First-principles data

According to PBEsol, Ca2MgO3 (space group P-3m1, trigonal) has a static dielectric constant of 14.